MoO2Cl2 adsorbed on a full inhibitor layer of acetic acid (bound by AcOH + OH* → C2H3O2* + H2O; 4.1 per nm²), less one molecule per cell, on amorphous MoO3 with 4.1 OH per nm² (a model of molybdenum's native oxide) (1.46 nm² cell) was studied in r²SCAN+rVV10 (remark: a structure isn't fully relaxed; one patch of a glass that a learned potential made; the reference layer relaxed to a lower form), where its d_min(Mo_molecule–O_surface) equals 2.36 angstrom, its Δz of the precursor's Mo from the undisturbed layer's top heavy atom, positive above it equals 0.6 angstrom and its net charge of the adsorbed molecule by Bader charge analysis equals -0.02 e.